## La4CoPd3 (Pmm2)
r2SCAN results
resistivity–mean free path product along the worst axis: 23.8 ×10⁻¹⁶ Ω m²

## Y₈BTe₄Se₃ (R3̄m)
r2SCAN+rVV10 results
resistivity–mean free path product along the worst axis: 56.5 ×10⁻¹⁶ Ω m²

## Al₂Mn₂LaC (P4/mmm)
r2SCAN results
resistivity–mean free path product along the worst axis: 29.0 ×10⁻¹⁶ Ω m²

## AgIr₅La₈ (I4̄)
r2SCAN results
resistivity–mean free path product along the worst axis: 85.6 ×10⁻¹⁶ Ω m²

## TiMo3Mn2B4 (Amm2)
r2SCAN results
resistivity–mean free path product along the worst axis: 29.4 ×10⁻¹⁶ Ω m²

## Zn₂AuPd₉ (P4/mmm)
r2SCAN results
resistivity–mean free path product along the worst axis: 11.5 ×10⁻¹⁶ Ω m²

## ZnCa₂Ba (P4mm)
r2SCAN results
resistivity–mean free path product along the worst axis: 39.7 ×10⁻¹⁶ Ω m²
spin polarization of the current: 18 %

## Au₃Mg₂ (Fdd2)
r2SCAN results
resistivity–mean free path product along the worst axis: 15.8 ×10⁻¹⁶ Ω m²